| Formula | Space group | Case | Functional | Remark | E_vac − EF (the lower of its 2 distinct values) [eV] | E_vac − EF (the higher of its 2 distinct values) [eV] |
|---|---|---|---|---|---|---|
| titanium trialuminide (TiAl3) | I4/mmm, tetragonal | (101) slab, D022 structure, 17.4 Å slab, relaxed in the 1×1 cell, cut between atomic planes 0.87 Å apart, with Al outermost on both sides | DFT (r2SCAN) | r2SCAN probably overstates the clean faces' magnetism | 4.05 | 4.53 |